DFT results

formula; case; theory; H off-site displacement Δr [Å]
c-boron nitride; H at the N position, neutral, H relaxed off-center; r²SCAN; 0.68